Formula; Case; Functional; Remark; Result
amorphous InGaZnO4 of low density (5.53 g/cm³); "Zn atom (bonded to 4 O; 4.00 Å from the defect) at interstitial H (charge -1; as H on metal; nearest metals Zn at 1.6 Å, In at 2.0 Å, Zn at 3.2 Å, Zn at 3.3 Å and In at 3.7 Å)"; r²SCAN; "such values missed their lab check; a learned potential made the glass; usually not the lowest form at this charge"; "quadrupole coupling C_Q of ⁶⁷Zn -10.3 MHz; field-gradient asymmetry η 0.67"
amorphous phase of In-Ga-Zn-O with 1:2:1 cation stoichiometry; Zn atom (bonded to 4 O at 1.97 to 2.04 Å), defect-free, melt-quenched sample 2; r2SCAN with semicore states; "such values missed their lab check; a learned potential made the glass"; quadrupole coupling C_Q of ⁶⁷Zn 20.2 MHz
amorphous In-Zn oxide (In:Zn = 1:3); "Zn atom (bonded to 4 O; 2.41 Å from the defect) at an O vacancy holding one H (charge -1; as H on metal; the missing O was bonded to 4 Zn; nearest metals Zn at 1.3 Å, Zn at 1.7 Å, Zn at 1.7 Å, Zn at 2.8 Å and In at 3.3 Å)"; HSE06 on r2SCAN geometries; "such values missed their lab check; a learned potential made the glass; it may ionize in a larger cell; metals trap two of the electrons, and in HSE06 such forms are almost never as stable as charge +1; includes a lasting rearrangement of the glass"; quadrupole coupling C_Q of ⁶⁷Zn 31.4 MHz
amorphous gallium zinc oxide with an atomic Ga:Zn ratio of 1:2; Zn atom (bonded to 5 O at 1.88 to 2.42 Å), defect-free, melt-quenched sample 1; r²SCAN; "such values missed their lab check; a learned potential made the glass"; "quadrupole coupling C_Q of ⁶⁷Zn -32.5 MHz; field-gradient asymmetry η 0.50"
amorphous phase of In-Ga-Zn-O with 3:1:2 cation stoichiometry; Zn atom (bonded to 4 O at 1.92 to 2.00 Å), defect-free, melt-quenched sample 2; r2SCAN with semicore states; "such values missed their lab check; a learned potential made the glass"; quadrupole coupling C_Q of ⁶⁷Zn 10.3 MHz
amorphous In-Ga-Zn oxide (In:Ga:Zn = 1:1:4); "Zn atom (with a share of the trapped electrons; neighbours O at 1.92 and 1.97 Å; nearest metal Zn at 2.39 Å; 1.49 Å from the defect) at an O vacancy (charge 0; the missing O was bonded to 4 Zn; nearest metals Zn at 1.5 Å, Zn at 1.8 Å, Zn at 1.9 Å, Zn at 2.8 Å and Zn at 3.3 Å)"; HSE06 on r2SCAN geometries; "such values missed their lab check; a learned potential made the glass"; "quadrupole coupling C_Q of ⁶⁷Zn 38.2 MHz; field-gradient asymmetry η 0.66"
amorphous In-Ga-Zn oxide (In:Ga:Zn = 5:1:6); "Zn atom (bonded to 5 O; 3.76 Å from the defect) at interstitial H (charge -1; as a hydroxyl; nearest metals Zn at 2.1 Å, In at 2.4 Å, Zn at 2.5 Å, Zn at 2.6 Å and Zn at 2.9 Å)"; LAK on r2SCAN geometries; "such values missed their lab check; a learned potential made the glass; the structure isn't a minimum in HSE06; it may ionize in a larger cell; metals trap two of the electrons, and in HSE06 such forms are almost never as stable as charge +1; includes a lasting rearrangement of the glass"; quadrupole coupling C_Q of ⁶⁷Zn 18.0 MHz
amorphous phase of In-Ga-Zn-O with 1:1:2 cation stoichiometry; "Zn atom (neighbours O at 1.95, 2.00 and 2.03 Å; H at 1.69 Å; nearest metal In at 2.85 Å; 1.69 Å from the defect) at interstitial H (charge -1; as H on metal; nearest metals Zn at 1.7 Å, In at 1.9 Å, Ga at 2.9 Å, Zn at 3.4 Å and Zn at 3.5 Å)"; r²SCAN; "such values missed their lab check; a learned potential made the glass; usually not the lowest form at this charge"; "quadrupole coupling C_Q of ⁶⁷Zn 21.4 MHz; field-gradient asymmetry η 0.50"
amorphous phase of In-Ga-Zn-O with 2:1:1 cation stoichiometry; Zn atom (bonded to 5 O at 1.97 to 2.09 Å), defect-free, melt-quenched sample 4; r²SCAN; "such values missed their lab check; a learned potential made the glass"; "quadrupole coupling C_Q of ⁶⁷Zn 21.5 MHz; field-gradient asymmetry η 0.46"
amorphous phase of In-Ga-Zn-O with 1:3:2 cation stoichiometry; Zn atom (bonded to 5 O at 2.00 to 2.31 Å), defect-free, melt-quenched sample 1; r2SCAN with semicore states; "such values missed their lab check; a learned potential made the glass; the sign means little, as η is near 1"; quadrupole coupling C_Q of ⁶⁷Zn -20.1 MHz
amorphous phase of In-Ga-Zn-O with 1:3:6 cation stoichiometry; "Zn atom (bonded to 5 O; 3.60 Å from the defect) at an O vacancy holding two H (charge 0; as two H on metals; the missing O was bonded to 1 In, 1 Ga and 2 Zn; nearest metals Ga at 1.8 Å, Zn at 1.8 Å, Zn at 2.5 Å, In at 2.9 Å and Zn at 3.5 Å)"; r²SCAN; "such values missed their lab check; a learned potential made the glass; includes a lasting rearrangement of the glass"; "quadrupole coupling C_Q of ⁶⁷Zn 5.4 MHz; field-gradient asymmetry η 0.66"